DFT results

Crystal & Space group & Theory & Energy of mixing ΔE$_{mix}$ (reference states: BP and BAs, both in space group F$\bar{4}$3m) [meV per atom] \\
\hline
B$_2$AsP & P$\bar{4}$m2 & DFT-r2SCAN & 15.95 \\